1. TiSn$_{3}$SSe$_{7}$ [No. 156], iron incorporated on the titanium sublattice (FeTi), substituted fraction x = 1/4: rVV10 (remark: doubtful: the moment doesn't fit the electron count, so bands are partly filled on this k-mesh) total magnetization of the cell 3.527 Bohr magnetons, maximum site-projected spin moment 2.711 Bohr magnetons
2. SrCa2Al [P4mm], (110) surface, 10.9 Å film: DFT (r2SCAN) DOS within ~0.2 eV of E$_{F}$ 0.839 states/eV per atom
3. (010)-oriented Ca$_{2}$SiS$_{4}$ surface [No. 70], 11.9-Å-thick slab: hybrid DFT (HSE06) theoretical direct gap E$_{g}$,dir 3.683 eV
4. Pt$_{2}$NiCu$_{2}$Al$_{7}$ [No. 8], neutral aluminum on the copper site (AlCu) (next to 5 Al and 3 Ni), supercell of 36 atoms: DFT (r2SCAN) average outward displacement of the defect's nearest neighbors 0.078 Å, maximum change in position of a host atom 0.216 Å
5. Au$_{6}$In [No. 123], gallium incorporated on the indium sublattice (GaIn), substituted fraction x = 1/4: WC (remark: doubtful) DOS within ~0.4 eV of E$_{F}$ 0.310 states/eV per atom
6. HfV$_{8}$Mo$_{3}$ [No. 156]: TM theoretical band gap 0.00 eV
7. Ti$_{6}$Ge$_{2}$Pt [No. 189]: DFT (PBEsol) DOS within ~0.4 eV of E$_{F}$ 0.988 states/eV per atom
8. CsSrF$_{3}$ [No. 127], neutral cesium on the strontium site (CsSr), supercell of 40 atoms: r²SCAN+D3(BJ) total magnetization of the cell 1 Bohr magnetons, maximum site-projected spin moment 0.170 Bohr magnetons